HSE12 run on Au1 Co2 Cu1 Ni1 Pt3 (P-1) (remark: doubtful: it includes the strain energy of another functional's geometry) finished: mixing enthalpy with respect to C2/m Co₂Pt₃NiCu₂ and C2/m Co₂Pt₃NiAu₂ = -3.551 meV/atom